First-principles data

1. In2PN in P-4m2: DFT (PBE) energy of formation 0.08 eV/atom
2. ZnCdSSe in Pm, uniaxially strained by +1% along [010]: DFT (r2SCAN) hole mass (harmonic mean over directions) 0.340 m_e, energy relative to the unstrained cell 0.439 meV/atom, uniaxial stress, positive in tension 0.662 GPa
3. LaLuS3 in C2/m: DFT (PBEsol) (remark: doubtful) mean electron mass 0.61 m_e
4. GaAlAsSb in P3m1: DFT (PBE) volume 26.7 Å³/atom